{"compound": "substitutional W on an In site near the amorphous HfO2/amorphous In3GaZn2O8 interface", "system": "layer: amorphous In3GaZn2O8, distance from interface 2: 0.7 Å, bonded atoms: 6 O", "method": "HSE", "remark": "one site in one model", "net spin magnetic moment in charge state +1 [Bohr magnetons]": 0.00, "shortest interatomic distance from the W atom to a bonded neighbour, O, charge state +1 [angstrom]": 1.763, "IAO charge of the W atom, charge state +1 [e]": 2.01}
{"compound": "interstitial O near the SiO2/Si(001) interface", "system": "depth 0.4 Å in Si (interface 1), bonded to 2 Si in charge state +2 and to 2 Si in charge state -2", "method": "HSE", "remark": "one site in one model; the defect moves or rebonds away from this site; its depth differs with its charge", "net spin magnetic moment in charge state +2 [Bohr magnetons]": 0.00, "shortest interatomic distance from the O atom to a bonded neighbour, Si, charge state +2 [angstrom]": 1.619, "IAO charge of the O atom, charge state +2 [e]": -0.86}
{"compound": "an O vacancy with added H near the interface of amorphous ZrO2 on amorphous Al2O3", "system": "5.4 Å into the amorphous ZrO2 from interface 1", "method": "HSE", "remark": "one site in one model", "net spin magnetic moment in charge state +1 [Bohr magnetons]": 0.00, "shortest interatomic distance from the H atom to a bonded neighbour, Zr, charge state +1 [angstrom]": 2.087, "IAO charge of the H atom, charge state +1 [e]": -0.31}
{"compound": "an N vacancy with added H near the interface of SiO2 on the polar faces of Al0.25Ga0.75N", "system": "1.3 Å into the Al0.25Ga0.75N from interface 1, the metal face, (0001), of Al0.25Ga0.75N against SiO2", "method": "HSE", "remark": "one site in one model; the passivant doesn't stay bonded at the defect; its depth differs with its charge", "net spin magnetic moment in charge state +1 [Bohr magnetons]": 1, "shortest interatomic distance from the H atom to a bonded neighbour, O, charge state +1 [angstrom]": 0.989, "IAO charge of the H atom, charge state +1 [e]": 0.35, "Hirshfeld spin moment of the Ga atom carrying the most spin, charge state +1 [Bohr magnetons]": 0.46}
{"compound": "interstitial O near the interface of SiO2 on 4H-SiC(1-100)", "system": "5.5 Å into the 4H-SiC from interface 2, bonded to 1 C + 1 Si at charge 0, bonded to 4 Si at charge -2", "method": "HSE", "remark": "one site in one model", "net spin magnetic moment in charge state 0 [Bohr magnetons]": 0.00, "shortest interatomic distance from the O atom to a bonded neighbour, C, charge state 0 [angstrom]": 1.394, "IAO charge of the O atom, charge state 0 [e]": -0.67}
{"compound": "a Si vacancy with added 2 H near the interface of SiO2 on Si0.75Ge0.25(001) strained to Si", "system": "0.9 Å into the Si0.75Ge0.25 from interface 1", "method": "HSE", "remark": "one site in one model", "net spin magnetic moment in charge state 0 [Bohr magnetons]": 0.00}
{"compound": "V_Ga near the Al2SiO5/(0001)-oriented GaN interface", "system": "1.5 Å into the GaN from interface 2 (N-face (000-1) GaN against Al2SiO5), site bonded to 4 N", "method": "HSE", "remark": "one site in one model", "net spin magnetic moment in charge state -2 [Bohr magnetons]": 1, "d_min(N–N) across the vacancy, q = -2 [angstrom]": 3.34, "Hirshfeld spin moment of the N atom carrying the most spin, charge state -2 [Bohr magnetons]": 0.77}
{"compound": "V_O near an interface of Al2O3/SiO2/Si(001)", "system": "interface no. 4, lower (001) face of Si/amorphous SiO2, 1.4 Å from the interface into the SiO2, site coordinated by 2 Si", "method": "HSE", "remark": "one site in one model", "net spin magnetic moment in charge state -1 [Bohr magnetons]": 1, "d_min(Si–Si) across the vacancy, q = -1 [angstrom]": 2.94, "Hirshfeld spin moment of the Si atom carrying the most spin, charge state -1 [Bohr magnetons]": 0.32}
{"compound": "substitutional carbon (C_O) with additional hydrogen near the a-Al2O3/a-InGaZnO4 heterointerface", "system": "depth in a-InGaZnO4 = 2.8 Å, relative to interface 1", "method": "HSE", "remark": "one site in one model; its depth differs with its charge", "net spin magnetic moment in charge state +4 [Bohr magnetons]": 1, "Hirshfeld spin moment of the Ga atom carrying the most spin, charge state +4 [Bohr magnetons]": 0.36}
{"compound": "S-decorated O vacancy near the interface of amorphous HfO2 on amorphous Al2O3", "system": "depth in a-Al2O3 = 0.1 Å, relative to interface 1", "method": "HSE", "remark": "one site in one model", "net spin magnetic moment in charge state 0 [Bohr magnetons]": 0.00, "shortest interatomic distance from the S atom to a bonded neighbour, Al, charge state 0 [angstrom]": 2.163, "IAO charge of the S atom, charge state 0 [e]": -0.46}
{"compound": "Si vacancy with added 3 H near the interface of HfSiO4 on Si(001)", "system": "3.1 Å inside the Si from interface 1, where its top (001) surface meets HfSiO4", "method": "HSE", "remark": "one site in one model", "net spin magnetic moment in charge state 0 [Bohr magnetons]": 1, "Hirshfeld spin moment of the Si atom carrying the most spin, charge state 0 [Bohr magnetons]": 0.49}
{"compound": "an O vacancy with 2 Al in place of 2 Hf beside it near the interface of amorphous HfO2 on amorphous InGaZnO4", "system": "0.0 Å into the amorphous HfO2 from interface 1", "method": "HSE", "remark": "one site in one model; the defect moves or rebonds away from this site", "net spin magnetic moment in charge state +2 [Bohr magnetons]": 0.00}